With rev-vdW-DF2//r²SCAN+rVV10, we obtain for the reaction O-CrO2Cl* + H2O → O-CrO2(OH)* + HCl (co-reactant's ligand exchange; following O-H* + CrO2Cl2 → O-CrO2Cl* + HCl; the grafted Cr is bonded to one O of the surface) on α-cristobalite SiO2(101) surface with a single-silanol density of 4.9 nm⁻² (A = 1.63 nm² per surface cell) (remark: r2SCAN+rVV10 missed its lab check on barriers) a barrier height referenced to the adsorbed state of 0.85 eV, a transition-state energy relative to the separated reactants of 0.22 eV, a reverse activation energy from the adsorbed products of 0.32 eV and an overall reaction barrier, maximum energy rise from any state to a subsequent state, including product desorption of 0.86 eV.